First-principles data

Formula; Symmetry; Theory; Calculated energy gap [eV]
PtAl3; Pm-3m; AM05+SOC; 0.00